{"formula": "KLaIn2Br6", "sg": "R3", "xc": "PET-OMat-S (machine-learned potential)", "bulk modulus [GPa]": 11}